| Formula | Symmetry | Case | Method | Result |
|---|---|---|---|---|
| Ge2NBr | Pmn21 | - | rVV10 | volume 20 Å³ per atom |
| tetragonal O2PbSn | P4mm, #99 | - | rev-vdW-DF2 | volume 19 Å³ per atom |
| Al2Ga2P3As | Amm2 | - | PET-MAD-S 1.6+D3(BJ) (machine-learned potential) | volume 21 Å³ per atom |
| rhombohedral Cl6GaTi | R3, #146 | two-dimensional crystal, 2-layer | GGA-PBEsol | electron affinity 5.2 eV |
| Sr2MgB2S6 | C2/m | (100) surface, 9.7 Å film | GGA-PBE | electron affinity 2.4 eV |
| tetragonal Al3AuLa | I4mm, #107 | (100) surface, 6.5-Å-thick slab | PET-OMAD-S (machine-learned potential) | surface energy 1.1 J/m² |
| orthorhombic GaNi2Sb | Pmn2_1, #31 | (100) surface, 5.5-Å-thick slab | GGA-PBEsol | mean distance to the nearest neighbour 2.399 Å; distance between the film's outermost nuclei 4.066 Å; shortest distance between two atoms 2.355 Å |
| tetragonal Cu2NbTi | P4mm, #99 | (110) surface, 8.8-Å-thick slab | WC | work function 4.4 eV |